formula & space group & system & functional & remark & result \\
\hline
tetragonal Cr3Si4(1 1 0) & I4/mmm, no. 139 & slab thickness = 6.4 Å & r²SCAN+rVV10 & - & surface energy 2.16 J/m2 \\
rhombohedral KFrCl2 & R-3m, no. 166 & - & PBEsol+SOC & - & formation energy -1.95 eV/atom \\
Ti4Mo3 & Cm & - & EAM (force field) & without LO-TO splitting & highest zone-center phonon 310 cm-1 \\
PbMn2O6 & P-31m & (11-20) surface, 9.8 Å film & DFT (LDA) & not the ground state & work function 6.18 eV \\
orthorhombic Ag5Mg & Amm2, no. 38 & - & BLYP & - & density of states within about 0.4 eV of the Fermi level 0.270 states/eV per atom \\
CsSnSbBr6 & P312 & (11-20) surface, 3.7 Å film & N12-SX & - & calculated smallest direct gap 3.006 eV \\
tetragonal AlNi2O4 & I4_1/amd, no. 141 & - & r²SCAN+rVV10 & - & density of states within about 0.4 eV of the Fermi level 0.429 states/eV per atom; spin polarisation near the Fermi level 91.78 %; largest spin moment on one atom 1.360 μB \\
trigonal Co4MoNb(10-10) & P-3m1, no. 164 & slab thickness = 12.1 Å & DFT-r2SCAN & doubtful: it includes the strain energy of another functional's geometry & surface energy 2.79 J/m2 \\
Zn2Rh4Sr3 & - & (001) surface slab, slab thickness of about 8 Å, indexed in the ordered cell, Rh atoms nearest the surface replaced with Ir & DFT-r2SCAN & doubtful & density of states within about 0.2 eV of the Fermi level 0.647 states/eV per atom \\
triclinic ordered Ta0.375Nb0.625P & P1, no. 1 & neutral V_Ta (site 1 of 2), 32-atom supercell, referenced to the pure elements & PET-OMAD-S (machine-learned potential) & - & formation energy 3.68 eV \\
tetragonal Mo8Ti & I4/mmm, no. 139 & - & EAM (force field) & - & lowest optical phonon at the zone centre (negative if imaginary) 136.3 cm⁻¹ \\
MoIr3 & P63/mmc & Ti substituting for Ir, 1 in 18 & DFT-r2SCAN & - & substitution energy -0.78 eV \\
tetragonal Zn3Hg2S4Se & I-4m2, no. 119 & - & DFT-HSE06 & - & calculated widest gap near the Fermi level 1.630 eV; calculated gap between filled and empty levels 1.630 eV \\
tetragonal NbYAsO(1 0 0) & P4/nmm, no. 129 & slab thickness = 5.9 Å & HISS & - & density of states within about 0.2 eV of the Fermi level 0.412 states/eV per atom \\
rhombohedral Y8P3Te4Se & R-3m, no. 166 & Lu_Y (next to 3 P and 3 Te), 1 in every 16 substituted & PET-MAD-S 1.6 (machine-learned potential) & - & substitution energy 0.34 eV \\
VAu & P4/nmm & neutral Au-on-V antisite, 32-atom cell & DFT-r2SCAN & - & mean outward shift of the defect site's first shell of neighbours 0.085 Å; largest shift of a host atom 0.118 Å \\